HSE06 run on Zn2In3AlO8 [R-3m], neutral Zn vacancy, 28-atom cell finished: calculated max. energy gap near EF = 1.619 eV, calculated E_LUMO − E_HOMO = 1.619 eV, total spin magnetic moment of the cell = 2 μB, largest on-site spin moment = 0.628 μB
HSE06 run on VAg3S3Se [R3m] finished: calculated max. energy gap near EF = 1.669 eV, calculated E_LUMO − E_HOMO = 1.669 eV